Computed values

Ir(111)-(2×2) with 0.25 ML of O in fcc sites, C atom (bonded to 3 H and Al; one of 2 alike) of intact adsorbed AlMe2(OiPr), coverage 0.98 per nm² by RPBE ΔSCF on r2SCAN+rVV10 geometries (remark: not checked against measurements; at best metastable, as a reacted form is lower) -> C 1s CLS (reference: C bonded to 3 H and Al in gas-phase Al(CH3)2(OiPr), work function φ of the adsorbate-free surface added) -1.62 eV
clean (110) surface of tungsten, C atom (in CH3; bonded to 3 H, and to 3 W of the surface; one of 2 alike) of reacted InMe3 (split into CH3In (on W) and 2 × CH3 (on W)), coverage 0.88 per nm² by PBEsol ΔSCF on r2SCAN+rVV10 geometries (remark: not checked against measurements; other products may be lower) -> C 1s binding energy shift with respect to C bound to 3 H and one In in gaseous trimethylindium after addition of the adsorbate-free substrate's work function 0.00 eV
β-Si$_{3}$N$_{4}$(0001) slab terminated by 6.0 NH$_{2}$ and 6.0 NH per square nanometer of surface, C atom (in C4H14N3Zr; bonded to 3 H and N; one of 4 alike) of the adsorbed product of the step N-Zr(NMe2)3* + NH3 → N-Zr(NH2)(NMe2)2* + HNMe2 (earlier: Zr(NMe2)4 binds at N-H and loses NMe2 as HNMe2), coverage 0.67 per nm² by HSE06 ΔSCF on r2SCAN+rVV10 geometries (remark: not checked against measurements; the product may have lower forms) -> core-level shift (CLS) of C 1s relative to C with 3 H and one N as bonded neighbours in the isolated Zr(NMe2)4 molecule -1.81 eV
bare Co(0001), C atom (in C3H7ClSi; bonded to 3 H and C) of reacted Si(nPr)Cl3 (split into C3H7ClSi (on Co) and 2 × Cl (on Co)), coverage 1.19 per nm² by r2SCAN ΔSCF on r2SCAN+rVV10 geometries (remark: not checked against measurements; other products may be lower; the hole is probably overscreened in this small cell; a charge-transfer final state, so the main line may lie higher) -> core-level C 1s binding-energy shift (relative to C bonded to 3 H and C in gaseous Si(nPr)Cl3, after adding the adsorbate-free surface's work function) -0.49 eV, final-state (screening) part of the C 1s shift (relative to C bonded to 3 H and C in gaseous Si(nPr)Cl3, after adding the adsorbate-free surface's work function) -0.80 eV
clean C54-TiSi$_{2}$(001) slab, C atom (bonded to H and 2 C) of intact adsorbed pyrrole, coverage 0.64 per nm² by RPBE ΔSCF on r2SCAN+rVV10 geometries (remark: not checked against measurements; the thin slab distorts; the surface is metastable, as it has a lower form) -> core-level C 1s binding-energy shift (relative to C bonded to H and 2 C in gaseous pyrrole, after adding the adsorbate-free surface's work function) -1.64 eV
Si(100)-(2×1) with the dangling bond of every dimer atom saturated by one F, C atom (in C4H10Ga; bonded to 2 H, C and Ga; one of 2 alike) of reacted GaEt3 (split into C4H10FGa (with F from the slab, with no bond to the surface) and C2H5 (on Si)), coverage 0.85 per nm² by HSE06 ΔSCF on r2SCAN+rVV10 geometries (remark: not checked against measurements; other products may be lower) -> core-level C 1s binding-energy shift (relative to C bonded to 2 H, C and Ga in gaseous GaEt3) 0.27 eV
amorphous Al2O3 with 7.2 OH per nm², C atom (bonded to H, 2 C and Ru; one of 5 alike) of intact adsorbed RuCpEt(CO)2, coverage 0.90 per nm² by PBEsol ΔSCF on r2SCAN+rVV10 geometries (remark: not checked against measurements; one small patch, and a learned potential made the glass; the surface is metastable, as it has a lower form) -> core-level C 1s binding-energy shift (relative to C bonded to H, 2 C and Ru in gaseous RuCpEt(CO)2) -0.55 eV
bare MgO (100) substrate, C atom (bonded to 3 H and C; one of 4 alike) of intact adsorbed SiH3(NiPr2), coverage 0.71 per nm² by r2SCAN ΔSCF on r2SCAN+rVV10 geometries (remark: not checked against measurements) -> C 1s BE shift (reference: C attached to C and 3 H in SiH$_{3}$(NiPr$_{2}$) vapor) -1.16 eV, C 1s chemical shift in the initial-state approximation, referenced to carbon bonded to 3 H and one C in the free SiH$_{3}$(NiPr$_{2}$) molecule -0.42 eV, final-state contribution to the C 1s core-level shift relative to C bonded to 3 H and C in gas-phase SiH$_{3}$(NiPr$_{2}$) -0.74 eV